First-principles data

Compound; Space group; Method; Remark; Result
FePd(100) deposited on WC(10-10), coincidence cell 2; -; r²SCAN+rVV10; -; minimum atom–atom distance between film and substrate 1.85 angstrom
Cu(100) deposited on NdAlO3(01-12), coincidence cell 2; -; r²SCAN+rVV10; -; minimum atom–atom distance between film and substrate 2.08 angstrom
KPrS2(10-14) deposited on SrTiO3(100); -; r²SCAN+rVV10; -; "work of separation 0.807 J/m2; minimum atom–atom distance between film and substrate 2.44 angstrom; dipole-induced potential shift at the interface -0.253 eV"
Hf(10-10) deposited on 6H SiC(10-10); -; r²SCAN+rVV10; -; "minimum atom–atom distance between film and substrate 2.20 angstrom; dipole-induced potential shift at the interface -1.09 eV"
Ba2ZnSb2(110) deposited on YOF(01-12); -; r²SCAN+rVV10; -; "work of separation 0.407 J/m2; minimum atom–atom distance between film and substrate 2.55 angstrom; dipole-induced potential shift at the interface 0.0483 eV"
NbO(100) deposited on BiCuS2(001); -; r²SCAN+rVV10; -; "minimum atom–atom distance between film and substrate 2.46 angstrom; dipole-induced potential shift at the interface -1.71 eV"
BaB2O4(11-20)/Sb2Te3(0001) interface; -; r²SCAN+rVV10 with HSE06 band edges; -; "VBO (film − the substrate) -2.66 eV; CBO (film − the substrate) 3.85 eV"
Pbca PdS2(001) on Cmc21 Ca3Ti2O7(100); -; r²SCAN+rVV10 with HSE06 band edges; -; "VBO (film − the substrate) 0.587 eV; CBO (film − the substrate) -2.54 eV"
InOBr on SnS; -; HSE06 with r²SCAN's spin-orbit shift; -; "calculated band gap E_g of the bottom layer 2.13 eV; calculated band gap E_g of the top layer 3.65 eV"
Pnma Pt2Ge3(100) on P-3m1 SrMg2N2(0001); -; r²SCAN+rVV10; -; "minimum atom–atom distance between film and substrate 2.16 angstrom; dipole-induced potential shift at the interface 1.75 eV"
Si(110) contacted by Hf5Si3; -; r2SCAN; -; interfacial energy per unit area (γ_int) 1.04 J/m2
HgxCd1−xS (x = 0.1875)–MgSe heterointerface on InP(001); -; HSE06 with spin–orbit coupling; -; "CBO (second layer − the first layer) 1.45 eV; VBO (first layer − the second layer) 0.342 eV; calculated band gap E_g of the first layer 1.73 eV; calculated band gap E_g of the second layer 3.52 eV"
CsN3(110) deposited on Si(111), coincidence cell 2; -; r²SCAN+rVV10; -; minimum atom–atom distance between film and substrate 3.82 angstrom
InGa3N4(010) [wurtzite (11-20)]/Si(110) interface, coincidence cell 2; -; r²SCAN+rVV10 with HSE06 band edges; -; "VBO (film − the substrate) -1.62 eV; CBO (film − the substrate) -0.544 eV"
MoS2 monolayer in contact with Ti2CCl2; -; r²SCAN+rVV10 with HSE06 band edges; this method failed a lab check: a barrier's change between two contacts, against spectra; "n-SBH 0.562 eV; p-SBH 1.52 eV"
β-Al0.5Ga1.5O3/β-AlGaO3 on β-Al0.5Ga1.5O3(010); -; a dielectric-dependent hybrid with spin–orbit coupling; this method failed a lab check: barrier for holes; VBO (first layer − the second layer) 0.0611 eV
Ag(111)/SrSnO3(001) (orthorhombic perovskite type); -; r²SCAN+rVV10; this method failed a lab check: a work of adhesion's change between two substrates; "work of separation 1.01 J/m2; work of adhesion (lesser of the work of separation and twice the metal surface energy) 1.01 J/m2; contact angle θ 101 °"
Rh(111)/BaO-terminated BaTiO3(001) (cubic perovskite type); -; r²SCAN+rVV10; this method failed a lab check: a work of adhesion's change between two substrates; "work of separation 0.770 J/m2; work of adhesion (lesser of the work of separation and twice the metal surface energy) 0.771 J/m2; contact angle θ 135 °"
Sn2S3(001)/InGaZnO4(11-20) interface; -; r²SCAN+rVV10 with HSE06 band edges; -; "VBO (film − the substrate) 1.85 eV; CBO (film − the substrate) 0.0889 eV"
TbAs(100)/ZnGa2O4(100) Schottky contact; -; r²SCAN+rVV10 with HSE06 band edges; "this method failed a lab check: a barrier's change between two metals on one substrate; 4f levels left out"; "n-SBH 0.789 eV; p-SBH 3.63 eV"
Fddd InOF(100) on I-42d CuInS2(110); -; r²SCAN+rVV10 with HSE06 band edges; -; "VBO (film − the substrate) -2.65 eV; CBO (film − the substrate) -0.698 eV"
Ca4Al6O13(100) deposited on InAs(100); -; r²SCAN+rVV10; -; "work of separation 0.767 J/m2; minimum atom–atom distance between film and substrate 2.16 angstrom; dipole-induced potential shift at the interface 0.00994 eV"
NaBr(100) deposited on As2Se3(010); -; r²SCAN+rVV10; -; "work of separation 0.252 J/m2; minimum atom–atom distance between film and substrate 3.12 angstrom; dipole-induced potential shift at the interface -0.0918 eV"
ScRh3(100) deposited on Bi2GeO5(100); -; r²SCAN+rVV10; -; "minimum atom–atom distance between film and substrate 2.02 angstrom; dipole-induced potential shift at the interface -1.22 eV"
Pt(111)/Al2O3(100) (β-gallia structure); -; r²SCAN+rVV10; -; interlayer distance at the interface 2.71 angstrom
Au(111) on MgO(001) (rock salt structure); -; r²SCAN+rVV10; -; interlayer distance at the interface 2.78 angstrom
PtSe2 on Mo0.5W0.5Se2; -; HSE06 with r²SCAN's spin-orbit shift; -; "calculated band gap E_g of the bottom layer 1.76 eV; calculated band gap E_g of the top layer 1.74 eV"
Mg(10-11) deposited on RbTmS2(10-14); -; r²SCAN+rVV10; this method failed a lab check: work of separation; work of separation 0.451 J/m2
Pt(111) on Hf-ended SrHfO3(101) (orthorhombic perovskite structure); -; r²SCAN+rVV10 with HSE06 band edges; -; n-SBH 3.47 eV
Ge3Te2Se; P-3m1; r²SCAN+rVV10; -; net spin moment 0.0 μ_B/atom
Cmcm Hf3AlN(021) on R-3c InBO3(10-11); -; r²SCAN+rVV10; -; "minimum atom–atom distance between film and substrate 2.00 angstrom; dipole-induced potential shift at the interface 0.247 eV"
R3m NiS(10-11) on P42/m La2Pd2O5(110); -; r²SCAN+rVV10; this method failed a lab check: work of separation; work of separation 1.35 J/m2